DFT results

harmonic transition-state theory on r²SCAN+rVV10//rev-vdW-DF2 run on reaction Mo(CH2CHCH2)Cp(CO)* → Mo(CH2CHCH2)(Cp)* + CO* on Mo(321) (remark: the same calculation in rev-vdW-DF2 missed its lab check on barriers; an adsorbate's ring lies on the surface, and has nearly left its metal; the barrier may be too low, as DFT didn't follow the whole path) finished: base-10 logarithm of the forward reaction rate constant in s⁻¹ at 200 °C = 4.2, base-10 logarithm of the forward reaction rate constant in s⁻¹ at 300 °C = 5.8, base-10 logarithm of the forward reaction rate constant in s⁻¹ at 400 °C = 6.9